formula	symmetry	system	method	formation energy [eV]
PdNb2S6	C2/m	neutral V_{Nb} defect, pure-element reservoirs, 27-atom supercell	r2SCAN+rVV10	6.90